Computed values

Crystal	Symmetry	Case	Functional	Transition level above valence band (+1/-1) [eV]	Transition level below conduction band (+1/-1) [eV]
CsYCdSe₃	Cmcm	point defect In_{Cd}	DD-RSH-CAM	2.97	0.81